r²SCAN with HSE06 band edges run on Zr3Cu4Si2/AlGaAs2(110) stack (remark: this method failed its lab check) finished: Ec − EF at the interface = 0.58 eV, EF − Ev at the interface = 1.15 eV
r²SCAN+rVV10 with HSE06 band edges run on orthorhombic Nb2C(100) on α-BiTaO4(100) (remark: this method failed a lab check: a barrier's change between two metals on one substrate) finished: Ec − EF at the interface = 1.34 eV, EF − Ev at the interface = 2.87 eV
DFT-r2SCAN run on crystalline W3TaN4/a-HfO2 (remark: a learned potential made the glass; this method failed its lab check) finished: WF_eff = 4.915 eV
r²SCAN+rVV10 run on a-SiO2 on a 3C-SiC(100) substrate, slab 3 of 3 (remark: not checked against measurements) finished: out-of-plane static dielectric constant of the film = 3.99
r²SCAN+rVV10 run on triclinic HfZrO4(101) [baddeleyite (-101)] on a zinc-blende ZnTe(110) substrate finished: work of interfacial separation = 0.71 J/m^2, closest atomic contact across the interface = 1.86 Å, interface dipole = -0.65 eV
DFT-r2SCAN run on Ir on Ga2AsP(001) finished: interfacial energy = 0.90 J/m^2
r²SCAN+rVV10 run on R-3m RbHoO2(10-14) on R-3m BaTiF6(10-10) finished: work of interfacial separation = 0.60 J/m^2, closest atomic contact across the interface = 2.38 Å, interface dipole = -0.68 eV
DFT-r2SCAN run on O impurity on the As site at the Ag(110)/GaAs(110) interface, 2.2×10¹⁴ per cm² (remark: an idealized interface; this method failed its lab check on Si and Ge) finished: E_rel (As site, GaAs interior, main interface site = 0) = 1.36 eV, energy on the As site in the fifth atomic layer of GaAs relative to the main interface site = 1.29 eV, energy for As-site substitution in the second GaAs atomic layer with respect to the main interfacial site = 0.51 eV, site energy w.r.t. the main interface site (substituting for As, 1st GaAs atomic layer) = 0.00 eV